Computed values

At the rev-vdW-DF2//r²SCAN+rVV10 level, (2,4-dimethylpentadienyl)(ethylcyclopentadienyl)ruthenium adsorbed on amorphous WO3, OH coverage 4.1 nm⁻² (native WOx model) (A = 1.46 nm² per cell) (remark: not checked against measurements; one patch of a glass that a learned potential made) shows a molecular adsorption energy (negative if bound) of -0.92 eV. At the transition-state theory on optB88-vdW//r²SCAN+rVV10 level, the reaction C2H5* → C2H4 + H* at a full inhibitor layer of iodoethane (bound by EtI → C2H5* + I*; 1.7 per nm²) on clean (100)-oriented TiN surface (A = 1.78 nm² per cell) (remark: r2SCAN+rVV10 missed its lab check on layers' densities and losses; the loss may only thin the layer) shows a log10(r_net / s⁻¹) per site at 150 °C, competing reactions neglected of -0.7, a log10(r_net / s⁻¹) per site at 250 °C, competing reactions neglected of 2.3, a log10(r_net / s⁻¹) per site at 350 °C, competing reactions neglected of 4.2 and a log10(r_net / s⁻¹) per site at 450 °C, competing reactions neglected of 5.5. According to transition-state theory on HSE06-D3(BJ)//r²SCAN+rVV10, the reaction HfCl4 → HfCl3* + Cl* at a full inhibitor layer of FC6H4NH2 (bound by FC6H4NH2 + OH* → C6H5NF* + H2O; 3.3 per nm²), less one molecule per cell, on a-HfO2 (6.7 OH/nm²) (1.19 nm² surface unit cell, gas-phase pressure of 10 Pa) (remark: not checked against measurements; one patch of a glass that a learned potential made; the product can fall back, so it assumes a further step that takes 1 s; with estimated vibrations) has a log10(r_net / s⁻¹) per site at 150 °C, competing reactions neglected of -9.4, a log10(r_net / s⁻¹) per site at 250 °C, competing reactions neglected of -7.5 and a log10(r_net / s⁻¹) per site at 350 °C, competing reactions neglected of -6.1. According to transition-state theory on optB88-vdW//r²SCAN+rVV10, tetrakis(dimethylamido)hafnium adsorbed on a full inhibitor layer of octylphosphonic acid (bound by OctPO3H2 → PC8H18O3* + ½ H2; 5.4 per nm²), less one molecule per cell, on bare (110) face of tungsten (A = 1.48 nm² per cell) (remark: not checked against measurements; the reference layer relaxed to a lower form; with estimated vibrations) has a log10 of the molecular desorption rate constant in s⁻¹ at 150 °C of 11.6. At the r²SCAN+rVV10 level, H2 adsorbed on a full inhibitor layer of HCOOH (bound by HCOOH → CHO2* + ½ H2; 7.2 per nm²) on bare (110) face of molybdenum (A = 1.54 nm² per cell) (remark: this method missed its lab check on layers' densities and losses) shows a molecular adsorption energy (negative if bound) of -0.10 eV. At the r²SCAN+rVV10 level, the reaction C8H20NSi* → CH2* + C7H18NSi* at a full inhibitor layer of butyl(dimethylamino)dimethylsilane (bound by SiMe2(nBu)(NMe2) → SiC8H20N* + ½ H2; 1.9 per nm²) on bare Ru(0001) (1.57 nm² cell) (remark: this method missed its lab check on layers' densities and losses; the products may lie far above their lowest places) shows a ΔE_rxn (adsorbed products) of -0.33 eV. At the transition-state theory on r²SCAN+rVV10 level, H2O adsorbed on a full inhibitor layer of butanethiol (bound by BuSH + OH* → C4H9S* + H2O; 5.7 per nm²) on wurtzite CoO(0001) with 5.7 bridging OH per nm² (a model of cobalt's native oxide) (1.40 nm² cell, gas at 10 Pa) (remark: this method missed its lab check on layers' densities and losses; includes a rearrangement of the surface; may be too slow, as its settled product isn't used) shows a log10 θeq of the intact molecule at 250 °C, neglecting reactions of -10.7. At the ωB97M-V//r²SCAN+rVV10 level, the reaction Ru(C6H6)(chd·H)* + H2 → RuH(C6H6)* + chd·H2 on Si(100)-(2×1), with one H on each dimer atom, carrying the product of Si-H* + Ru(C6H6)(chd) → Si-Ru(C6H6)(chd·H)* (1.18 nm² cell) (remark: not checked against measurements; a higher saddle may lie on the way; a lower path may exist; the saddle covers only part of the step) shows an activation barrier from the adsorbed state of 1.20 eV and an ETS − E(separated reactants) of 1.09 eV. At the optB88-vdW//r²SCAN+rVV10 level, the reaction O-H* + HfCl4 → O-HfCl3* + HCl on OH/H2O-terminated GaN(0001), with OH on 3/4 and H2O on 1/4 of the topmost Ga atoms (A = 1.05 nm² per cell) (remark: r2SCAN+rVV10 missed its lab check on barriers; a lower path may exist; other bonds change too; the polar slab has an unscreened field; the slab has a lower form) shows an ETS − E(separated reactants) of -1.59 eV and a highest energy barrier from a minimum lying on the path itself of 0.42 eV. According to transition-state theory on rev-vdW-DF2//r²SCAN+rVV10, the reaction Co(CO)3(NO) → Co(CO)2(NO)* + CO at a full inhibitor layer of (dimethylamino)trimethylsilane (bound by SiMe3(NMe2) + H* → SiC3H9* + C2H7N; 2.8 per nm²), less one molecule per cell, on a-SiO2 (4.1 OH/nm²) (1.45 nm² surface unit cell, gas-phase pressure of 10 Pa) (remark: not checked against measurements; from a constrained structure, not a true saddle; one patch of a glass that a learned potential made; the slab has a lower form; with estimated vibrations) has an Arrhenius activation energy of the surface reaction starting from the adsorbed state at 250 °C of 1.53 eV, a log10 of the forward rate constant from the adsorbed state (s⁻¹) at 250 °C of -1.2, a decadic logarithm of the reverse reaction rate constant, k in s⁻¹, at 250 °C of 10.0 and a log10 of the reaction probability per surface collision at 250 °C of -14.7. According to r²SCAN+rVV10, the reaction HfCl4 → HfCl3* + Cl* at a full inhibitor layer of CF3C2H4SH (bound by CF3C2H4SH → C3H4SF3* + ½ H2; 6.1 per nm²) on bare (111) face of copper (A = 1.48 nm² per cell) (remark: a surface atom is drawn up, over an unknown barrier; an unconfirmed saddle) has a net Bader charge of the reacting Cu atom at the TS of 0.55 e, a net Bader charge of the reacting Hf atom at the TS of 2.51 e and a net Bader charge of the reacting Cl atom at the TS of -0.69 e. At the transition-state theory on optB88-vdW//r²SCAN+rVV10 level, the reaction Mo(PhEt)2 → C16H19Mo* + H* (by C-H scission; Mo(PhEt)2 = bis(ethylbenzene)molybdenum) on bare (0001) face of cobalt (1.47 nm² surface unit cell, gas-phase pressure of 10 Pa) (remark: r2SCAN+rVV10 missed its lab check on sticking probabilities; a higher saddle may lie on the way; a lower path may exist; a structure isn't fully relaxed; the adsorbed molecule has a nearly broken bond; with estimated vibrations) shows a log10(r_net / s⁻¹) per site at 150 °C, competing reactions neglected of 4.2, a log10(r_net / s⁻¹) per site at 250 °C, competing reactions neglected of 4.1, a log10(r_net / s⁻¹) per site at 350 °C, competing reactions neglected of 4.1 and a log10(r_net / s⁻¹) per site at 450 °C, competing reactions neglected of 4.0. At the rev-vdW-DF2//r²SCAN+rVV10 level, the reaction Si2H6 → SiH2(SiH3)* + H* on bare Ge(100) slab with buckled Ge–Ge dimers in p(2×2) periodicity (A = 1.28 nm² per cell) (remark: r2SCAN+rVV10 missed its lab check on barriers; a lower path may exist) shows an activation barrier from the adsorbed state of 0.55 eV and an ETS − E(separated reactants) of 0.09 eV. At the transition-state theory on rev-vdW-DF2//r²SCAN+rVV10 level, the reaction RuCpEt(CO)2 → RuC9H10O2* (in which its C bonds to the surface's N; RuCpEt(CO)2 = dicarbonyl(cyclopentadienyl)(ethyl)ruthenium) on distorted bare cubic TaN(100) surface (1.54 nm² surface unit cell, gas-phase pressure of 10 Pa) (remark: this method missed its lab check on sticking probabilities; a structure isn't fully relaxed; its electronic state is in doubt; the ideal slab's distortion is peculiar to this cell; with estimated vibrations) shows a log10 of the forward rate constant from the adsorbed state (s⁻¹) at 250 °C of 4.0. According to HSE06-D3(BJ)//r²SCAN+rVV10, the reaction O-H* + SiHCl3 → O-SiCl3* + H2 on a-Al2O3 (7.2 OH/nm²) (A = 1.11 nm² per cell) (remark: r2SCAN+rVV10 missed its lab check on barriers; a higher saddle may lie on the way; one patch of a glass that a learned potential made; other bonds change too; the slab has a lower form) has an ETS − E(separated reactants) of -0.42 eV.